With the study of a defect in HSE06 (with r²SCAN+rVV10's lattice and size correction), we obtain for interstitial H in HfTa2O3(PO4)2F2 in Pc a H⁺ interstitial formation energy at the valence band edge with respect to gas-phase H2 (HSE06 hybrid functional) of -2.60 eV.
Calculations on PdTa2Se6 in Cc, #9 with r²SCAN+rVV10 yield a ΔEf of -0.77 eV per atom.
Calculations on lead tellurate in C2/c, #15 with hybrid DFT (HSE06) yield a computed minimum direct band gap of 3.28 eV and a computed Eg^SOC of 3.12 eV.
With DFT (r2SCAN), we obtain for AlSc7 in P-3m1, #164 (remark: the magnetic order is undecided) a magnetization M of 0.23 μ_B/atom.
With HSE06+D3, we obtain for Cu3Li5Cs8Te8 in Pm, #6 a magnetization M of 0.00 μ_B/atom.
Calculations on P on S's site in CuBS2 in I-42d with the study of a defect (r²SCAN, against HSE06's band edges) yield a mid-gap defect formation energy in the most favourable chemical-potential limit of 0.81 eV.
Calculations on ordered CsBa0.5Sr0.5SiTe3 in C2, #5 with DFT (r2SCAN) yield a ΔEf of -1.14 eV per atom.
With DFT (r2SCAN), we obtain for Nb2LiO4H in R-3m, #166 a weighted surface energy of the Wulff shape of 1.06 J m⁻², a Wulff area fraction of the main facet family of 57 %, an ECS flatness of 2.53, a Wulff shape elongation of 1 and a formation energy of a 5 nm nanoparticle of -2.226 eV per atom.